With DFT-HSE06, we obtain for tetragonal CuAuF4 (I4/mcm) a computed smallest direct band-gap energy Eg,dir of 0.19 eV.

With DFT-r2SCAN, we obtain for orthorhombic NiPd14Cu (Amm2) a local magnetic moment on Ni of 1.26 μB and a local magnetic moment on Cu of 0.03 μB.